Computed values

With PBEsol on r2SCAN geometries, we obtain for an extra Al atom in amorphous W50Si20N30 (relaxed from the largest voids, mean over sites) (remark: not checked against measurements; a learned potential made the glass; the glass settled further at some sites) a solution energy relative to bulk Al of -0.31 eV.
With r2SCAN-D4//ωB97X-D3(BJ), we obtain for the gas-phase dissociative ionization e⁻ + allyl → CH2CHCH + H⁺ + 2 e⁻ (parent molecule: allyl radical) (remark: not checked against measurements) a thermochemical threshold Eth(0 K) of 18.09 eV.
With r²SCAN, we obtain for interstitial Ti in 4H-SiC (space group P63mc) (in its lowest form at each charge) (remark: the spin is unsure; not checked against measurements) a V_rel (q = 0) of 13.1 Å^3, a strain derivative of the formation energy in charge state 0 under tensile biaxial strain in the (001) plane of -480 meV/%, a rate of change of the formation energy with uniaxial-stress tensile strain along [100], q = 0, lowest value over orientations of -245 meV/% and a strain sensitivity of the defect formation energy under [100] uniaxial tensile stress, signed maximum over orientations (q = 0) of -165 meV/%.
Calculations on a W atom (in F4W; bonded to 4 F, and to Mo of the surface) of the adsorbed product of the step WF5* → WF4* + F* (earlier: WF6 dissociates at its bond to F) on uncovered (110) face of molybdenum (areal coverage of 0.89 per square nanometer) with PBEsol ΔSCF on r2SCAN+rVV10 geometries (remark: its lab check passed, but had no case like this; its calibration, in a metal, may not carry over; the product may have lower forms; less sure for a transition metal in a compound) yield a W 4f7/2 core-level binding energy relative to EF (calibrated against one experimental peak) of 32.83 eV.
With ωB97M-V//PBE0-D3(BJ), we obtain for the gas-phase reaction MgBr2 → MgBr + Br (remark: not checked against measurements) a DH_298 (bond dissociation enthalpy) of 396.4 kJ/mol, a reaction Gibbs free energy at 298 K and 1 bar of 358 kJ/mol, a reaction Gibbs free energy at 500 K and 1 bar of 331 kJ/mol and a reaction Gibbs free energy at 700 K and 1 bar of 304 kJ/mol.
Calculations on an ordered monolayer of the alkyne C20H38 (R-C≡CH → RCC* + ½ H2, R = octadecyl) on clean W(110) single-crystal surface (4.72 molecules/nm², 1 per cell) with rev-vdW-DF2 (remark: this kind of calculation missed its lab check) yield a SAM thickness (uncoated surface's top atom to molecules' top atom, H atoms excluded) of 20.9 Å.
Calculations on AlEt3 adsorbed on fluorinated monoclinic HfO2(-111), with 18.3 F per nm² (adsorbed as the whole molecule, 0.76 per square nanometre) with r2SCAN+rVV10 (remark: partly dissociated, with a bond stretched by over 18%; the surface is metastable, as it has a lower form; a bond of the surface opens) yield a deformation energy of the surface of 2.07 eV, an adsorbate contribution to the deformation energy of 2.96 eV, an E_int between the deformed adsorbate and surface of -6.28 eV and a non-local van der Waals contribution to the adsorption energy of -0.68 eV.
With PBEsol ΔSCF on r2SCAN geometries, we obtain for the yttrium-vacancy pair (Y_Zr–V_O) in HfZrO4 (space group Pc, monoclinic) (polar orthorhombic phase, Hf and Zr in alternate (001) planes, charge +1, on the O site with 2 Zr at 2.04 to 2.16 Å and 1 Hf at 2.13 Å, atom: O with 2 Hf at 2.11 to 2.22 Å, 1 Zr at 2.19 Å and 1 Y at 2.27 Å, 2.3 Å from the defect) (remark: such values missed their lab check) an O 1s binding energy shift with respect to the corresponding site in the pristine bulk of -0.12 eV and an O 1s binding energy minus its site-averaged value in the defect-free lattice of 0.10 eV.